{"formula": "ordered Mg₀.₇₅Cd₀.₂₅Te", "sg": "P-43m", "case": "Mg-site Na, an ordered alloy", "xc": "r²SCAN+rVV10", "Q_Bader(Na), q = -1 [e]": 0.81}